First-principles data

low-density a-InGaZnO4 (ρ = 5.53 g/cm³), Zn atom (bonded to 4 O; 3.62 Å from the defect) at interstitial H (charge -1; as H on metal; nearest metals In at 1.9 Å, In at 2.0 Å, Zn at 2.2 Å, Ga at 3.2 Å and Zn at 3.3 Å); HSE06 on r2SCAN geometries (remark: such values missed their lab check; a learned potential made the glass; usually not the lowest form at this charge); ⁶⁷Zn NMR quadrupolar coupling parameter C_Q: 29.1 MHz
In-Ga-Zn oxide (amorphous, 1:1:4 metal atomic ratio), Zn atom (bonded to 5 O; 3.73 Å from the defect) at an O vacancy holding one H (charge -1; as H on metal; the missing O was bonded to 2 Ga and 1 Zn; nearest metals Ga at 1.8 Å, Zn at 1.9 Å, Ga at 2.7 Å, Ga at 3.1 Å and Ga at 3.4 Å); LAK on r2SCAN geometries (remark: such values missed their lab check; a learned potential made the glass; it may ionize in a larger cell; metals trap two of the electrons, and in HSE06 such forms are almost never as stable as charge +1); ⁶⁷Zn NMR quadrupolar coupling parameter C_Q: 14.6 MHz